Simulation summary

H-covered Si(001)-2×1, reaction Si3H8(g) + H* → SiH3* + Si2H6(g) (exchange with a surface group; the molecule's Si atom gives one of its own H atoms to the leaving group, and takes the surface's) at a surface Si atom, 2.36 nm² cell by rev-vdW-DF2//r2SCAN+rVV10 (remark: not checked against measurements) → activation barrier (from the adsorbed state) 1.75 eV, transition-state energy (relative to the separated reactants) 1.30 eV, reverse barrier (from the adsorbed products) 1.83 eV, overall barrier (largest rise from any state to a later one, desorption included) 1.75 eV
Si0.5Ge0.5(100)-(2×1), with one F on each dimer atom, etch step F2(g) → F (on a further Si) + F (on the site's own Si and its neighbour Ge), with the surface's Si-Ge parted (the first reaction of F2 near the Si-Si back bond of (*Ge)(*GeF)(*Si)SiF), at a site with one Si that starts bonded to F at 1.59, Si at 2.35, Ge at 2.39 and Ge at 2.47 Å, 1.22 nm² cell by HSE06-D3(BJ)//r2SCAN+rVV10 (remark: r2SCAN+rVV10 missed its lab check on barriers; another bond may react more easily; one random arrangement of the alloy; the saddle may be that of another motion) → activation barrier (from the adsorbed state) -0.07 eV, transition-state energy (relative to the separated reactants) -0.04 eV, reverse barrier 6.43 eV, overall barrier (largest rise from any state to a later one) 0.02 eV
bare α-Al2O3(0001), etch step *AlF + HF(g) → *AlF-F + H (on 1 O) (HF splitting its H-F bond; once the site has reacted with 1 HF), 1.37 nm² cell by r2SCAN+rVV10 (remark: not checked against measurements; a barrierless path may exist) → activation barrier (from the adsorbed state) 0.53 eV, transition-state energy (relative to the separated reactants) -0.21 eV, reverse barrier 0.24 eV
α-cristobalite SiO2(101) with 4.9 single silanols per nm², reaction O-Si(nPr)Cl2* + H → O-SiCl2* + C3H8 (ligand's removal by a hydrogen atom; following O-H* + Si(nPr)Cl3 → O-Si(nPr)Cl2* + HCl; the grafted Si is bonded to one O of the surface), 1.63 nm² cell by ωB97M-V//r2SCAN+rVV10 (remark: not checked against measurements) → activation barrier (from the adsorbed state) 1.26 eV, transition-state energy (relative to the separated reactants) 1.34 eV, reverse barrier (from an intermediate) 1.89 eV, overall barrier (largest rise from any state to a later one, desorption included) 1.34 eV
hydrogen-passivated (2×1) reconstruction of the germanium (001) surface, outside the reaction site, reaction GeH3* + H* → GeH2* + H2(g) (elimination from an adsorbed fragment; the group's H leaves with the other site's H) at the two atoms of one dimer (Ge-GeH3 and Ge-H), 2.56 nm² cell by rev-vdW-DF2//r2SCAN+rVV10 (remark: not checked against measurements; a lower path may exist; may be too high, as the path was followed without spin) → activation barrier 1.66 eV
amorphous HfO2 with 6.7 OH per nm², reaction EtOH → OEt* + H* (by O-H scission; EtOH = ethanol), 1.19 nm² cell by ωB97M-V//r2SCAN+rVV10 (remark: r2SCAN+rVV10 missed its lab check on barriers; one patch of a glass that a learned potential made) → activation barrier (from the adsorbed state) 0.67 eV, transition-state energy (relative to the separated reactants) -0.54 eV
a-Si3N4 surface at coverages of 4.3 nm⁻² for F and 4.3 nm⁻² for NH, reaction RuO4 → RuO4* (in which the surface's N-Si bond parts), 1.16 nm² cell by optB88-vdW//r2SCAN+rVV10 (remark: r2SCAN+rVV10 missed its lab check on barriers; its edge-sharing tetrahedra may be unusually reactive; one patch of a glass that a learned potential made; the slab has a lower form) → activation barrier (from the adsorbed state) 1.04 eV, transition-state energy (relative to the separated reactants) 0.42 eV